Computed values

DFT-r2SCAN run on Co segregated at the Σ9 (114)[1-10] symmetric tilt grain boundary in bcc W, solute replacing W at 1.3 Å from the GB plane, coverage of 1 atom per 0.85 nm² (remark: this method missed its lab check) finished: segregation energy ΔE_seg from a bulk W substitutional site (negative if bound) = -0.74 eV